Computed values

Ba4AlSb4 (P42/nmc, No. 137) by r²SCAN+rVV10 => imaginary part of the interband dielectric function at 3 eV 6.9, imaginary part of the interband dielectric function at 5 eV 8.3
Mg3IrIn3Ge2 (P-62m, No. 189) by r2SCAN => imaginary part of the interband dielectric function at 3 eV 22, imaginary part of the interband dielectric function at 5 eV 6.7
ordered MnCo2Ga0.5Al0.5 (P4/mmm, No. 123) by r2SCAN => imaginary part of the interband dielectric function at 0.5 eV 61, imaginary part of the interband dielectric function at 0.75 eV 28, imaginary part of the interband dielectric function at 1 eV 21, imaginary part of the interband dielectric function at 1.25 eV 22, imaginary part of the interband dielectric function at 1.5 eV 19, imaginary part of the interband dielectric function at 2 eV 17
Hf2Zr3Rh3 (Immm) by r2SCAN => imaginary part of the interband dielectric function at 3 eV 13, imaginary part of the interband dielectric function at 5 eV 11
Sc4Pt2Cu3 (P-3m1, No. 164) by r2SCAN => imaginary part of the interband dielectric function at 3 eV 8.3, imaginary part of the interband dielectric function at 5 eV 9.6
Ca3Au2 (R-3, No. 148) by r2SCAN => imaginary part of the interband dielectric function at 0.5 eV 62, imaginary part of the interband dielectric function at 0.75 eV 40, imaginary part of the interband dielectric function at 1 eV 34, imaginary part of the interband dielectric function at 1.25 eV 26, imaginary part of the interband dielectric function at 1.5 eV 18, imaginary part of the interband dielectric function at 2 eV 8.9
BaCu3Te3 (P63/m) by r²SCAN+rVV10 => imaginary part of the interband dielectric function at 0.5 eV 14, imaginary part of the interband dielectric function at 0.75 eV 12, imaginary part of the interband dielectric function at 1 eV 5.5, imaginary part of the interband dielectric function at 1.25 eV 3.2, imaginary part of the interband dielectric function at 1.5 eV 2.4, imaginary part of the interband dielectric function at 2 eV 1.0
YbFe6Ge6 (P6/mmm) by r2SCAN => imaginary part of the interband dielectric function at 3 eV 17, imaginary part of the interband dielectric function at 5 eV 12
Y4Sb3S (Cmmm) by r²SCAN+rVV10 => imaginary part of the interband dielectric function at 0.5 eV 2.3, imaginary part of the interband dielectric function at 0.75 eV 0.88, imaginary part of the interband dielectric function at 1 eV 2.0, imaginary part of the interband dielectric function at 1.25 eV 5.0, imaginary part of the interband dielectric function at 1.5 eV 6.3, imaginary part of the interband dielectric function at 2 eV 9.2
ScMgPd2 (P4/mmm) by r2SCAN => imaginary part of the interband dielectric function at 3 eV 8.1, imaginary part of the interband dielectric function at 5 eV 8.7
ErCoGa5 (P4/mmm, No. 123) by r2SCAN => imaginary part of the interband dielectric function at 0.5 eV 35, imaginary part of the interband dielectric function at 0.75 eV 33, imaginary part of the interband dielectric function at 1 eV 28, imaginary part of the interband dielectric function at 1.25 eV 25, imaginary part of the interband dielectric function at 1.5 eV 23, imaginary part of the interband dielectric function at 2 eV 23
W6MoCr (Cmmm, No. 65) by r2SCAN => imaginary part of the interband dielectric function at 0.5 eV 61, imaginary part of the interband dielectric function at 0.75 eV 84, imaginary part of the interband dielectric function at 1 eV 38, imaginary part of the interband dielectric function at 1.25 eV 30, imaginary part of the interband dielectric function at 1.5 eV 28, imaginary part of the interband dielectric function at 2 eV 25
La4Ag3Zn2 (P-3m1, No. 164) by r2SCAN => imaginary part of the interband dielectric function at 3 eV 8.0, imaginary part of the interband dielectric function at 5 eV 4.9
Mg2Ir (I4/mcm, No. 140) by r2SCAN => imaginary part of the interband dielectric function at 3 eV 8.0, imaginary part of the interband dielectric function at 5 eV 6.4
TmCo2B2C (I4/mmm, No. 139) by r2SCAN => imaginary part of the interband dielectric function at 0.5 eV 26, imaginary part of the interband dielectric function at 0.75 eV 41, imaginary part of the interband dielectric function at 1 eV 35, imaginary part of the interband dielectric function at 1.25 eV 32, imaginary part of the interband dielectric function at 1.5 eV 29, imaginary part of the interband dielectric function at 2 eV 27
Pt12ZnIn3 (P4/mmm, No. 123) by r2SCAN => imaginary part of the interband dielectric function at 3 eV 14, imaginary part of the interband dielectric function at 5 eV 6.7
LiYbAs (Pnma, No. 62) by r2SCAN => imaginary part of the interband dielectric function at 3 eV 6.7, imaginary part of the interband dielectric function at 5 eV 11
YMgRu (P-62m) by r2SCAN => imaginary part of the interband dielectric function at 0.5 eV 59, imaginary part of the interband dielectric function at 0.75 eV 52, imaginary part of the interband dielectric function at 1 eV 64, imaginary part of the interband dielectric function at 1.25 eV 40, imaginary part of the interband dielectric function at 1.5 eV 30, imaginary part of the interband dielectric function at 2 eV 28
Nb2Be17 (R-3m, No. 166) by r2SCAN => imaginary part of the interband dielectric function at 3 eV 14, imaginary part of the interband dielectric function at 5 eV 12
ScCuGa5 (P4/mmm, No. 123) by r2SCAN => imaginary part of the interband dielectric function at 3 eV 17, imaginary part of the interband dielectric function at 5 eV 7.6
La3Mg3IrPd2 (P-62m) by r2SCAN => imaginary part of the interband dielectric function at 3 eV 12, imaginary part of the interband dielectric function at 5 eV 6.7
Sr2Mg2Pt (C2/c, No. 15) by r2SCAN => imaginary part of the interband dielectric function at 0.5 eV 76, imaginary part of the interband dielectric function at 0.75 eV 46, imaginary part of the interband dielectric function at 1 eV 29, imaginary part of the interband dielectric function at 1.25 eV 24, imaginary part of the interband dielectric function at 1.5 eV 17, imaginary part of the interband dielectric function at 2 eV 9.5
Cr2RhC (R3m, No. 160) by r2SCAN => imaginary part of the interband dielectric function at 3 eV 16, imaginary part of the interband dielectric function at 5 eV 9.0
Ba2Zn4GaSn3 (P-4m2) by r2SCAN => imaginary part of the interband dielectric function at 3 eV 18, imaginary part of the interband dielectric function at 5 eV 5.4